| Formula | Symmetry | Theory | Result |
|---|---|---|---|
| SrYCuTe3 | Cmcm | r2SCAN+rVV10 | electron DOS effective mass 0.67 m_0; effective conduction band density of states (300 K) 1.4e+19 per cm³; energy separation to the next conduction band 0.27 eV; hole effective mass m_p* 0.58 m_0; m_h* (DOS) 0.93 m_0; VB effective density of states at room temperature 2.2e+19 per cm³ |
| MgGa3Al | Cmce | r2SCAN meta-GGA | average Mg Bader charge 1.55 e; average Ga Bader charge -0.71 e; average Al Bader charge 0.59 e |
| NaSrPu2Te4 | P2/m, no. 10 | r2SCAN+rVV10 | cell volume per atom 33.9 Å^3/atom |
| Na3PaO4 | Cmmm, no. 65 | r2SCAN meta-GGA | hole effective mass along the b axis 1.5 m_0; c-axis hole mass m_h,c 4.4 m_0; a-axis hole effective mass 5.1 m_0 |
| UBrCl2 | Cmcm, no. 63 | r2SCAN+rVV10 | minimum uranium–chlorine bond distance d_min 2.89 angstrom; minimum uranium–bromine bond distance d_min 3.02 angstrom |
| Ca3Au2Pb | P4/mmm, no. 123 | r2SCAN meta-GGA | theoretical band gap 0.00 eV |
| BaCaMg17 | R3m, no. 160 | r2SCAN meta-GGA | ΔE_f -0.04 eV per atom |
| ordered Cs0.5Rb0.5VO3 | C2/c, no. 15 | r2SCAN meta-GGA | m_e* 3.60 m_0 |
| PaHSeBr | R3m, no. 160 | r2SCAN+rVV10 | V_zz(H) -0.48 ×10²¹ V/m²; EFG asymmetry parameter η at the H site 0.00; abs(C_Q) for H 0.033 MHz; maximum hydrogen nuclear quadrupole resonance (NQR) frequency 0.025 MHz; V_zz(Se) 2.59 ×10²¹ V/m²; EFG asymmetry parameter η at the Se site 0.00 |
| Mg2TeI2 | R-3m, no. 166 | r2SCAN+SOC | valence-band spin splitting 0.00 meV; valence-band spin-splitting coefficient α 0.00 eV Å; magnitude of the conduction-band spin splitting 0.00 meV; CB spin-splitting coefficient α 0.00 eV Å |
| RbCr3Se3 | P6_3/m, no. 176 | r2SCAN meta-GGA | m_e* 1.10 m_0 |
| La3Hf2N6 | I4/mmm, no. 139 | r2SCAN meta-GGA | average La Bader charge 1.91 e; average Hf Bader charge 2.26 e; average N Bader charge -1.71 e |